At the r2SCAN with semicore states level, an In atom (bonded to 6 O at 2.07 to 2.37 Å) in amorphous-phase InGaZnO<sub>4</sub> (pristine, quenched model 4) (remark: such values missed their lab check, which had only other elements; a learned potential made the glass) shows a ¹¹⁵In C_Q of -119 MHz.